DFT (LDA) predicts that Cr2OSCl2 [Pmm2, no. 25] has a magnetization M of 1.00 Bohr magnetons per atom.

DFT-r2SCAN predicts that PdPtK4 [R-3m, no. 166] has an atomic volume of 37.2 A^3/atom.

DFT-PBE predicts that Sc2InGaN4 [Pmm2] (+1% biaxial strain in the (001) plane) has an a of 3.240 angstrom, a length of lattice vector b of 4.600 angstrom, a c-axis lattice parameter of 6.287 angstrom, a crystallographic density D_x of 5.857 g/cm³, an average distance from each atom to its closest neighbor of 2.219 angstrom and a distance from gallium to the closest atom in its first coordination shell of 2.190 angstrom.

DFT-r2SCAN gives AlInPSb [R3m, no. 160] ((0001) plane strained biaxially by -1%) a theoretical bandgap energy of 0.57 eV.

DFT-PBEsol predicts that stannite Cu2ZnGeSe4 [I-42m] (+1% biaxial strain in the (001) plane) has an a of 5.618 angstrom, a c-axis lattice parameter of 10.96 angstrom, a crystallographic density D_x of 5.579 g/cm³, an average distance from each atom to its closest neighbor of 2.394 angstrom, a distance from germanium to the closest atom in its first coordination shell of 2.427 angstrom and a largest Ge–ligand distance in the first coordination shell of 2.427 angstrom. When unstrained Cu2ZnGeSe4 (stannite, I-42m) is measured, a = 5.62, c = 11.06 Å. When unstrained Cu2ZnGeSe4 (tetragonal stannite, I-42m) is measured, the density is 5.54 g/cm³ (calculated from X-ray cell).

MACE-MPA-0 (machine-learned potential) predicts that Ta2LuLaO8 [C2, no. 5] has a ΔE_f of -3.42 eV per atom.

optB88-vdW predicts that ordered Zr0.5Hf0.5O2 [P-4m2, no. 115] ((001) plane strained biaxially by +2%) has a min. optical phonon freq. at Γ (imag. as negative) of -119.5 cm^-1.

DFT (LDA) predicts that ordered InTe0.5Se0.5 [R3m, no. 160] (remark: doubtful) has a second-order elastic constant C44 of 9.82 GPa and a ν_VRH of 0.282.

LAK gives TaLaCa2O6 [Pmm2, no. 25] a theoretical smallest valence-to-conduction band gap at the same k-point of 2.833 eV.

DFT-PBEsol gives CoFe [Amm2] (+1.2% biaxial strain in the (100) plane) a magnetization M of 2.15 Bohr magnetons per atom. In experiments on unstrained CoFe (CsCl type (B2), Pm-3m), the saturation moment per atom is 2.35 μB (atomically ordered).

WC gives Ti4C3N [R-3m, no. 166] ((0001) plane strained biaxially by -1.5%) an electronic density of states near the Fermi level (within about 0.2 eV) of 0.220 states/eV per atom.

DFT-PBE gives CuPt [Pm-3m, no. 221] an electronic density of states near the Fermi level (within about 0.2 eV) of 1.038 states/eV per atom and an avg. Fermi velocity v_F of 3.128 10⁵ m/s.

DFT-r2SCAN predicts that marcasite-type osmium diphosphide [Pnnm, no. 58] (remark: without LO-TO splitting) has a top zone-centre optical mode of 538 cm^-1.

DFT-PBEsol gives SnKP [P63mc, no. 186] a hole effective mass m_h* harmonically averaged over directions of 0.383 m_0, an arithmetic mean of the Voigt and Reuss shear moduli of 20.03 GPa, a VRH Young's modulus of 49.55 GPa, a second-order elastic constant C11 of 67.97 GPa and a second-order elastic constant C12 of 20.34 GPa.

DFT-PBE gives molybdenum diphosphide [C2/m, no. 12] ((001) plane strained biaxially by -1.5%) an electronic density of states near the Fermi level (within about 0.2 eV) of 0.221 states/eV per atom, a strain energy per atom of 7.582 meV/atom and an average in-plane stress (tensile positive) of -5.594 GPa.

DFT-HSE06 gives Si4C3Ge [P63mc, no. 186] (uniaxial strain ∥ [0001]: -1.5%) a theoretical bandgap energy of 0.54 eV.